Computed values

When an extra Y atom in amorphous Si2N2O (charge +1, mean over cells' lowest sites) is calculated with r2SCAN (remark: a learned potential made the glass; the guest binds to a flaw of the glass in some cells), the net magnetic moment (spin) is 0.0 Bohr magnetons.

When the 48 Ga atoms in amorphous Ga-Zn-O with Ga:Zn = 2:1 (defect-free, quenched sample 7) is calculated with LAK on r2SCAN geometries (remark: such values missed their lab check; a learned potential made the glass), the mean absolute C_Q(⁷¹Ga) (all sites) is 16.7 MHz, the mean absolute value of C_Q (eQV_zz/h) for ⁷¹Ga in the 42 GaO4 units is 16.4 MHz and the mean absolute value of C_Q (eQV_zz/h) for ⁷¹Ga in the 6 GaO5 units is 18.8 MHz.

When the H interstitial neighboring the H interstitial (Hᵢ–Hᵢ) in cubic CaF₂ (charge 0, D3d symmetry, local vibrational mode: the 3rd highest of 3, mainly a rattling of the whole H2 molecule) is calculated with HSE06 at r2SCAN's lattice, the harmonic wavenumber is 601 cm-1.

When Nb replacing Zr neighboring Y replacing Zr (Nb_{Zr}–Y_{Zr}) in monoclinic ZrO₂ (P2₁/c) (in its lowest form at each charge) is calculated with HSE06 (remark: not checked against measurements), the relaxation volume in charge state 0 is 2.4 Å³, the rate of change of formation energy with (001) in-plane biaxial tensile strain at charge 0 is -26 meV/% and the ∂E_form/∂ε for [100] uniaxial loading with free lateral relaxation, tensile strain positive, charge 0 is -11 meV/%.

We ran CCSD(T)//ωB97X-D3(BJ) on the gas-phase silylation reaction MoCl₄ + Si₂Cl₆ → Mo(SiCl₃)Cl₃ + SiCl₄ (remark: not checked against measurements) and found that its reaction enthalpy ΔH_r (298 K) is -25.0 kJ mol⁻¹.

When the reaction Cu(CF3C(O)CC(CF3)O)(cod)* → Cu(cod)* + CF3C(O)CC(CF3)O* on Al/Cu-terminated η2-CuAl(001) (axes b < c < a) (cod: 1,5-cyclooctadiene) is calculated with r2SCAN+rVV10//rev-vdW-DF2 (remark: the same calculation in rev-vdW-DF2 missed its lab check), the activation energy (E_a) relative to the adsorbed reactant state is 0.19 eV.

When a Si atom (in C3H9Si; bonded to 3 C, and to N of the surface) of reacted SiMe3Cl (split into C3H9Si (on N) and Cl (on Si)) on β-Si₃N₄ (101̄0) surface without adsorbates (coverage 0.76 per nm²) is calculated with PBEsol ΔSCF on r2SCAN+rVV10 geometries (remark: not checked against measurements; other products may be lower), the Si 2p3/2 binding energy minus that of Si bonded to 3 C and one Cl in Si(CH3)3Cl gas is -0.94 eV.

When F replacing O neighboring an O vacancy (F_{O}–V_{O}) in zircon-type ZrSiO₄ (charge -2, spin 1/2, about Cs symmetry, nucleus: Zr with 6 O at 2.11 to 2.33 Å and 1 F at 2.26 Å, 3.38 Å from the atom with the most spin) is calculated with DD-PBE0 on HSE06 geometries (remark: not checked against measurements), the ⁹¹Zr nuclear quadrupole coupling constant (NQCC) is -27.4 MHz.